{"formula": "tetragonal Zn2SnGeAs4", "sg": "I-4, #82", "xc": "SOGGA11", "energy of formation [eV/atom]": -0.1}
{"formula": "Cs2TiF6", "sg": "Fm-3m", "xc": "PBEsol", "energy of formation [eV/atom]": -3.3}
{"formula": "monoclinic PtTa2S4Se2", "sg": "C2/m, #12", "xc": "optB86b-vdW", "remark": "doubtful: it includes the strain energy of another functional's geometry", "energy of formation [eV/atom]": -0.9}
{"formula": "tetragonal TaNb3Ru4", "sg": "I4/mmm, #139", "xc": "optPBE-vdW", "energy of formation [eV/atom]": -0.2}